Within r2SCAN + T-matrix and Boltzmann transport, a boron interstitial defect in zincblende aluminium arsenide (1E20 defects/cc, defect charge +1, free-carrier scattering off) (remark: this method missed its lab check on dopants that give free carriers; the defect's scattering is probably a little low) is found to have a lattice thermal conductivity at room temperature with a boundary scattering length of 20 nm of 6.78 W/mK, a lattice thermal conductivity at room temperature with a boundary scattering length of 100 nm of 13.5 W/mK and a lattice thermal conductivity at room temperature with a boundary scattering length of 1000 nm of 21.9 W/mK.
An In atom (neighbours O at 2.09, 2.18, 2.22, 2.27 and 2.43 Å; H at 1.80 Å; nearest metal In at 3.08 Å; 1.8 Å from the defect) at an O vacancy holding two H (charge +2; as one H on metal and a hydroxyl; the missing O was bonded to 3 In; nearest metals In at 2.1 Å, In at 2.5 Å, Zn at 2.8 Å, In at 2.9 Å and Zn at 3.4 Å) in amorphous In-Ga-Zn-O (In:Ga:Zn = 4:2:3) was studied in r2SCAN ΔSCF (remark: not checked against measurements; a learned potential made the glass; without the cell's charged background, about 0.2 eV higher per unit of positive charge), where its ΔBE(In 3d) relative to the In mean in the defect-free film equals 0.08 eV.
Within transition-state theory on HSE06-D3(BJ)//r2SCAN+rVV10, the reaction SiHCl3(g) → SiCl3* + H* (dissociative adsorption; SiCl3 goes to the C atom and H to the Si atom) at an atom of a step's edge and the lower terrace's nearest (bare C and bare Si) on otherwise H-covered 4H-SiC(0001) with bilayer steps (2.62 nm² cell) (remark: r2SCAN+rVV10 missed its lab check on barriers) is found to have a log₁₀ of the rate of crossing the barrier from the gas, per free site, in s⁻¹, at p = 1 Torr and T = 1100 °C of 3.1, a log₁₀ of the rate of crossing the barrier from the gas, per free site, in s⁻¹, at p = 1 Torr and T = 1350 °C of 2.9 and a log₁₀ of the rate of crossing the barrier from the gas, per free site, in s⁻¹, at p = 1 Torr and T = 1600 °C of 2.7.
the electron-induced dipolar dissociation of gaseous Ta(O)H into O⁻ and TaH⁺ was studied in r2SCAN-D4//ωB97X-D3(BJ) (remark: not checked against measurements; a ground state's spin is unsure), where its thermodynamic threshold (T = 0 K) equals 14.01 eV.